DD-PBE0 on HSE06 geometries predicts that ruthenium in an interstitial position in baddeleyite-type HfO2 (+1 charge state, S = 1/2, near-Ci symmetry) has a net spin on all the Hf atoms of -0.01 electrons, a net spin on all the O atoms of 0.15 electrons and a net spin on all the Ru atoms of 0.85 electrons.